DFT results

With LC-ωPBE-D3(BJ)/SMD//B3LYP-D4, we obtain for the aqueous oxidation of the Si-Ge bond of SiH(GeH3)(OH)-GeH3 (a cluster model of SiGe) by HO2⁻ (3 further explicit waters, etchant at 1 mol/L, multistep oxidation) (remark: this method missed its lab check) a ΔGRC relative to isolated reactants (T = 25 °C) of -13.7 kJ mol⁻¹, a G_rel of the 1st TS (forming Si–O bond, 25 °C, zero at separated reactants) of 25.0 kJ mol⁻¹, a Gibbs free energy of the intermediate (adduct) relative to the separated reactants at 25 °C of 11.4 kJ mol⁻¹, a Gibbs free energy of TS2 (Ge–O bond formation, Si–Ge and O–O bond cleavage, H transfer) relative to the separated reactants at 25 °C of 40.6 kJ mol⁻¹ and a ΔG of the product complex vs. separated reactants (25 °C) of -456.3 kJ mol⁻¹.
Calculations on gaseous Hf(NH2)2(NMe2) (name: diamido(dimethylamido)hafnium) with binary-encounter-Bethe (BEB) theory on Hartree-Fock orbitals with an ωB97M-V threshold (remark: not checked against measurements; Hartree-Fock's electronic state may differ from DFT's) yield a total electron-impact ionization cross section at 8 eV of 0.719 Å², a total electron-impact ionization cross section at 10 eV of 1.34 Å², a total electron-impact ionization cross section at 12 eV of 2.36 Å², a total electron-impact ionization cross section at 15 eV of 4.16 Å², a total electron-impact ionization cross section at 20 eV of 7.80 Å² and a total electron-impact ionization cross section at 30 eV of 12.9 Å².
With HSE06-D3(BJ)//r²SCAN+rVV10, we obtain for the reaction O-H* + MoO2Cl2 → O-MoO2Cl* + HCl at a full inhibitor layer of 3-hexyne (bound by hexyne + H* → C6H11*; 2.7 per nm²) on amorphous TiO2 with 4.1 OH per nm² (1.46 nm² cell) (remark: not checked against measurements; one patch of a glass that a learned potential made) an energy of the adsorbed products relative to the separated reactants of -0.71 eV.
Calculations on an anatase cell of 8 TiO2 units with 1 of its titanium atoms replaced by tin ((101) film at -2% biaxial strain, space group Cm, the ideal anatase cell's axes) with DFT (PBEsol) (remark: the same calculation in PBEsol on the r2SCAN+rVV10 structure missed its lab check) yield an electronic contribution to the permittivity along a of 6.19, a bb component of the electronic dielectric tensor of 6.49 and a high-frequency dielectric constant along c of 5.86.
With rev-vdW-DF2, we obtain for the band of the antisymmetric C-H stretch of CH3 bonded to C (the lower in wavenumber of 2 such; 2 modes per cell) at the reacting site after the step O-H* + Hf(MeCp)2Me(OMe) → O-Hf(MeCp)2(OMe)* + CH4 on α-cristobalite SiO2(101) with 4.9 single silanols per nm² (1.6 nm² cell) (remark: the product may have lower forms) an avg. bond length (stretching bonds) of 1.102 Å.
Calculations on a Ga atom (bonded to 4 O; 3.86 Å from the defect) at an O vacancy (charge 0; the missing O was bonded to 2 Ga and 1 Zn; nearest metals Ga at 1.5 Å, Ga at 1.6 Å, Zn at 1.9 Å, Zn at 3.1 Å and Ga at 3.7 Å) in a-InGaZnO4 (low density, 5.24 g/cc) with LAK on r²SCAN geometries (remark: such values missed their lab check; a learned potential made the glass) yield a ⁷¹Ga NMR quadrupolar coupling parameter C_Q of 21.8 MHz.
Calculations on the gas-phase dissociative ionization e⁻ + SiMe3(NMe2) → SiMe2(NMe2) + CH3⁺ + 2 e⁻ with B2GP-PLYP-D3(BJ)//ωB97X-D3(BJ) (remark: not checked against measurements) yield a thermochemical threshold at 0 K of 13.54 eV.
Calculations on ClF3 on an unpassivated rutile SnO2(110) surface (not dissociated, surface concentration 0.78E14 cm-2) with r²SCAN+rVV10 (remark: at best metastable, as a reacted form is lower in r2SCAN+rVV10) yield an E_def,surf of 0.15 eV, an adsorbate deformation energy of 0.38 eV, an adsorbate-slab interaction energy, excluding deformation energies of -1.66 eV, a nonlocal dispersion contribution to the adsorption energy of -0.26 eV, an adsorption-induced change in zero-point energy of 0.03 eV and an ω_max of the adsorbate (harmonic) of 740 cm⁻¹.
Calculations on an In atom (bonded to 4 O; to 5 O without the defect; 2.31 Å from the defect) at an O vacancy (charge +2; the missing O was bonded to 4 In; nearest metals In at 2.1 Å, In at 2.3 Å, In at 2.3 Å, In at 2.6 Å and Zn at 3.0 Å) in amorphous In-Zn oxide (In:Zn = 1:1) with LAK on r²SCAN geometries (remark: such values missed their lab check, which had only other elements; a learned potential made the glass; the sign means little, as η is near 1) yield a ¹¹⁵In nuclear quadrupole coupling constant (C_Q) of 95 MHz.
Calculations on the Σ37 (43-70)[0001] symmetric tilt grain boundary in hcp Ru with RPBE (remark: the same calculation in r2SCAN missed its lab check; may depend on the cell's size) yield a grain-boundary energy, γGB of 1.271 J/m^2.
Calculations on Al3V (I4/mmm) (D0_22-ordered, no deviation from stoichiometry) with RPBE + transition-state theory with r²SCAN vibrations (remark: the same calculation in r2SCAN missed its lab check on diffusion in compounds; uses lower magnetic states in which it wasn't relaxed; a lower path may exist) yield an Ea(V, ⊥ c, 300 °C) for net transport, non-tracer of 3.61 eV, a log10 of the mass-transport (not tracer) diffusion coefficient of V in cm²/s at 100 °C in the basal plane of -48.9, a log10 of the mass-transport (not tracer) diffusion coefficient of V in cm²/s at 300 °C in the basal plane of -31.9 and a log10 of the mass-transport (not tracer) diffusion coefficient of V in cm²/s at 400 °C in the basal plane of -27.2.
With DFT (r2SCAN), we obtain for amorphous Ni50Zr50 with one Ni atom replaced by Cu (mean value over the sites sampled) (remark: this method missed its lab check; a learned potential made the glass; only 1 site gave a value; sites were chosen for an easy hop of the host's atom) a difference in vacancy-mediated diffusion activation energy from Ni self-diffusion, taken as barrier difference less vacancy binding energy of -0.03 eV.
With r²SCAN-D4//ωB97X-D3(BJ), we obtain for cleavage of the V(SH)3–SH bond in gas-phase V(SH)4 (remark: not checked against measurements) a D_0 of 2.88 eV.
Calculations on the reaction Ga-O + H2O → Ga-OH + H-O of one molecule with one Ga-O bond in vitreous Ga2O3 (representative scissile bond of 1.84 Å, attacked Ga center 4-fold coordinated by O, departing O 3-fold by Ga, angled 114° and 114° from that bond) with r²SCAN+rVV10 (remark: a learned potential made the glass; other bonds change too; the attacked bond doesn't fully break) yield a ZPE correction to the barrier measured from the separated reactants (free gas and empty glass) of 0.02 eV and a zero-point energy correction to the reaction energy (relative to the free gas and the empty glass) of 0.15 eV.
With B3LYP-D4/C-PCM, we obtain for the aqueous oxidation of the Si-H bond of Si(OSiH3)3-H (a cluster model of silicon's native oxide) by HO2⁻ (extra explicit H2O: 3, etchant: 1 mol/L, reaction type: multistep oxidation) (remark: this method missed its lab check) an increase in Gibbs energy at 25 °C across the pair of points setting the barrier in ωB97M-V of 41.4 kJ mol⁻¹.
With scalar-relativistic MP2, we obtain for a free pair of neutral nitrogen and cesium atoms (lowest-lying state found, central collision (b = 0), energy in the centre-of-mass frame) (remark: not checked against measurements) a r_min at 1 eV of 1.780 Å, a r_min at 3 eV of 1.585 Å, a r_min at 10 eV of 1.375 Å, a r_min at 30 eV of 1.168 Å, a r_min at 100 eV of 0.924 Å and a r_min at 300 eV of 0.684 Å.
Calculations on a free pair of neutral sodium and mercury atoms (lowest electronic state found, relative to the separated-atom limit) with scalar-relativistic CCSD(T) (remark: not checked against measurements) yield a two-body interaction energy at 0.5 Å separation of 1336.4 eV, a two-body interaction energy at 0.6 Å separation of 746.8 eV, a two-body interaction energy at 0.7 Å separation of 442.4 eV, a two-body interaction energy at 0.9 Å separation of 176.6 eV, a two-body interaction energy at 1 Å separation of 115.8 eV and a two-body interaction energy at 1.1 Å separation of 76.56 eV.
Calculations on H⁻ production by DEA to gas-phase ReH3 with ReH2 as the neutral fragment with B2GP-PLYP-D3(BJ)//ωB97X-D3(BJ) (remark: not checked against measurements; a ground state's spin is unsure) yield a thermochemical threshold at 0 K of 2.09 eV.
With r²SCAN on r²SCAN+rVV10 geometries, we obtain for a C atom (bonded to 3 H and C) of intact adsorbed BuOH on hydroxyl-covered monoclinic HfO2(-111) with OH densities of 2.3 nm⁻² (terminal) and 2.3 nm⁻² (bridging) (surface coverage 0.76 nm⁻²) a ground-state Bader charge of C of 0.07 e, a q_Bader(C) with the core hole (hole charge included) of -1.09 e and an increase in the adsorbate's Bader electron population with the core hole (an overestimate of the charge transfer) of 0.07.
With optB88-vdW//rev-vdW-DF2, we obtain for loss of the CH3NC(CH3)NCH2 ligand from Rh(CH3NC(CH3)NCH2)* to the Rh(111) surface, leaving Rh* (remark: this method puts whole depositions too far uphill) a ΔE of reaction with adsorbates at infinite separation of -0.04 eV.
With r²SCAN with semicore states, we obtain for an In atom (bonded to 6 O at 2.09 to 2.34 Å) in In-Ga-O in the amorphous phase (In:Ga at. ratio 2:1) (quenched structure 1, no defects) (remark: such values missed their lab check, which had only other elements; a learned potential made the glass) a ¹¹⁵In nuclear quadrupole coupling constant (C_Q) of -155 MHz.
Calculations on the aqueous equilibrium [Ca(H2O)9]²⁺ + H3SiO4⁻ ⇌ [Ca(H3SiO4)(H2O)6]⁺ + 3 H2O (ligand, in any protonation state: silicate) with ωB97M-V/SMD//B3LYP-D4 with no outer waters (remark: this method missed its lab check; the method's mean absolute error on like measurements is 8.1 log units) yield a decadic logarithm of the complexation constant at 25 °C of 8.9 and a ΔrG° at 25 °C of -50.7 kJ mol⁻¹.
Calculations on OH* + * → H* + O* on Mo(111), with * a surface site with optB88-vdW//rev-vdW-DF2 (remark: not checked against measurements) yield a ΔE of reaction with adsorbates at infinite separation of -0.60 eV.
Calculations on a substrate-free GeO2 film (tetragonal rutile, P42/mnm) with (110) orientation and 4 layers of cations (double-sided adsorption, 1 H2O per side per (2×1) cell of 36 Å²) with LDA on r²SCAN+rVV10 geometries (remark: not checked against measurements; sensitive to the arrangement of H) yield a size of the vacuum-level shift from one face to the other of 0.00 eV.